Task: estimate the strained cells' stresses (r2SCAN+rVV10) result for osmium molybdenum telluride (OsMo₂Te₄) (P1̄, triclinic) (temperature: 600, bands: hse06, carriers: holes, doping: 19).
Answer: longitudinal modulus CL as entered in AMSET 86 GPa

Q: What does strained cells' stresses (r2SCAN) give for K₃HTe (Pm3̄m, cubic) (temperature: 900, bands: hse06, carriers: holes, doping: 19)?
A: The longitudinal modulus CL as entered in AMSET is 34 GPa.

Task: estimate the strained cells' stresses (r2SCAN+rVV10) result for Sc₂TeS₂ (Immm, orthorhombic) (temperature: 300, bands: hse06, carriers: electrons, doping: 19).
Answer: longitudinal modulus CL as entered in AMSET 103 GPa

Task: estimate the strained cells' stresses (r2SCAN+rVV10) result for indium gallium nitride (InGaN₂) (I4̄2d, tetragonal) (temperature: 300, bands: hse06, carriers: holes, doping: 19).
Answer: longitudinal modulus CL as entered in AMSET 273 GPa